First-principles data

| Compound | Symmetry | Functional | Result |
|---|---|---|---|
| Rb3BiBr6 | Pnma | r2SCAN+rVV10 | occupation n_4p per Rb atom 6.0; VBM-referenced center of mass of the occupied Rb 4p partial DOS -9.46 eV; occupation n_6s per Bi atom 2.0; VBM-referenced center of mass of the occupied Bi 6s partial DOS -9.22 eV; occupation n_6p per Bi atom 2.0; occupation n_4p per Br atom 5.6 |
| Mg2Cu3In3 | P6_3/mcm | r2SCAN | position of the reflectivity dip 620 nm; reflectivity at the dip 74 % |
| Y4SnPSe2 | P2/m | r2SCAN+rVV10 | bulk resistivity times mean free path along the axis where the product is largest 27.3 ×10⁻¹⁶ Ω m² |
| Y4Ni3Al | Pmm2 | r2SCAN | unscreened intraband plasma energy 2.89 eV; unscreened plasma energy (minimum over polarisation directions) 1.61 eV; lowest plasmon energy 13.16 eV; −Re(ε)/Im(ε) at a wavelength of 633 nm 0.36; solar-weighted absorptance of an optically thick sample 39 %; VLT (10 nm film) 28 % |
| Ni3TiSn2(PO4)6 | R3 | HSE06 | computed minimum direct band gap 3.61 eV; computed band gap including spin-orbit coupling 3.53 eV |
| Ruddlesden–Popper SrTb2Fe2O7 | - | r2SCAN+U | Sr-site V_zz -6.56 ×10²¹ V/m²; η of the EFG at Sr 0.29; absolute value of eQV_zz/h at the strontium nucleus 48.3 MHz; max. NQR freq. (Sr) 8.00 MHz; Fe-site V_zz 3.19 ×10²¹ V/m²; η of the EFG at Fe 0.38 |
| Cs3UCl8 | P6_3mc | r2SCAN+U | occupation n_5p per Cs atom 6.0; VBM-referenced center of mass of the occupied Cs 5p partial DOS -6.22 eV; occupation n_6d per U atom 2.4; occupation n_5f per U atom 2.6; VBM-referenced center of mass of the occupied U 5f partial DOS -1.38 eV; occupation n_3p per Cl atom 5.4 |
| LiZn(CO3)(OH) | Pmn2_1 | r2SCAN | bandgap pressure coefficient α_P 69.2 meV/GPa; computed dE_g/d ln V -4.05 eV; computed slope of the minimum direct gap vs. ln(V/V_0) -4.09 eV; hydrostatic bulk modulus 58.5 GPa |
| AuScO3 | Cmmm | HSE06 | computed minimum direct band gap 2.44 eV; computed band gap including spin-orbit coupling 2.24 eV; computed minimum vertical band gap in the presence of SOC 2.49 eV |
| LiAg5F8 | C2 | r2SCAN | electron effective mass m_n* (density of states) 12 mₑ; CB effective density of states at 300 K 1e+21 cm^-3; separation between the lowest conduction band and the next one of the same spin 1.93 eV; m_h* 6.1 mₑ; density of states effective mass of holes 6.9 mₑ; hole effective density of states (Nv) at 300 K 4.5e+20 cm^-3 |
| GdAu2Zn3 | P6/mmm | r2SCAN | Gd-site V_zz 13.8 ×10²¹ V/m²; η of the EFG at Gd 0.00; absolute value of eQV_zz/h at the gadolinium nucleus 424 MHz; max. NQR freq. (Gd) 212 MHz; Zn-site V_zz -4.16 ×10²¹ V/m²; η of the EFG at Zn 1 |
| C8H12Ag2N4O6S | C2/c | HSE06 | computed minimum direct band gap 2.79 eV; computed band gap including spin-orbit coupling 2.64 eV |
| HgGeSe | P3m1 | r2SCAN+rVV10 | B/G ratio 3.51; longitudinal acoustic velocity 2.10 km s⁻¹; transverse elastic wave velocity v_t 0.96 km s⁻¹; average sound velocity 1.08 km s⁻¹; T_D 106 K; glass limit of κ_lat 0.25 W/m·K |
| Nd(OH)Se | P21/m | r2SCAN | electron effective mass m_n* (density of states) 2.2 mₑ; CB effective density of states at 300 K 8.2e+19 cm^-3; E_CB2 − E_CB1 0.43 eV; m_h* 0.99 mₑ; density of states effective mass of holes 1.7 mₑ; hole effective density of states (Nv) at 300 K 5.6e+19 cm^-3 |
| SrLaNi10 | Pmmm | r2SCAN | electronic density of states at the Fermi level N(E_F) 0.72 per eV per atom |
| Ba2CeZrS6 | P2_1/c | r2SCAN+rVV10 | ⟨V_Bader⟩(Ba) 27.0 Å3; ⟨V_Bader⟩(Ce) 18.0 Å3; ⟨V_Bader⟩(Zr) 12.4 Å3; ⟨V_Bader⟩(S) 30.2 Å3 |